| formula | symmetry | system | theory | remark | E_f [eV/atom] |
|---|---|---|---|---|---|
| ScAgOSe | P4/nmm | - | DFT (PBEsol) | - | -1.82 |
| trigonal Ca₃SrTa₂O₉ | P-3m1 | - | DFT (PBEsol) | - | -2.95 |
| C12H16NiO2S8 | P-1 | - | TM | doubtful: it includes the strain energy of another functional's geometry | -0.13 |
| trigonal Hf₄VSSe₉ | P3m1 | - | r2SCAN+D3(BJ)-ATM | - | -1.40 |
| Nb2MoVS8 | Pmm2 | - | r2SCAN+D3(BJ) | - | -1.18 |
| rhombohedral Sb₂Se₂Te | R3m | - | RPA@r2SCAN | - | -0.21 |
| Mg2Co2Sn | P4/mbm | - | DFT (PBEsol) | - | -0.02 |
| rhombohedral Ti₄Co₃ | R-3 | - | optPBE-vdW | doubtful: it includes the strain energy of another functional's geometry | -0.32 |
| rhombohedral TaNbCN | R-3m | - | SevenNet-0 (machine-learned potential) | - | -0.81 |
| rhombohedral Sr₂OsRhO₆ | R-3 | - | hybrid DFT (HSE06) | doubtful: it includes the strain energy of another functional's geometry | -1.84 |
| orthorhombic In₂Al₂PAs₃ | Cmmm | - | hybrid DFT (HSE06) | doubtful: it includes the strain energy of another functional's geometry | -0.11 |
| CoNi3 | P4/nmm | - | DFT (r2SCAN) | - | -0.01 |
| orthorhombic Ag₂SnBiTe₄ | Imma | ordered Imma structure with 46% unlike-atom pairs | WC | doubtful: it includes the strain energy of another functional's geometry | -0.13 |
| cubic Lu₃S₄ | I-43d | - | TM | doubtful: it includes the strain energy of another functional's geometry | -2.00 |
| tetragonal TiNb₂Al | P4₂/mmc | - | hybrid DFT (HSE06) | - | -0.23 |
| monoclinic Sr₂Al₃GaSe₈ | Pm | - | DFT (r2SCAN) | - | -1.42 |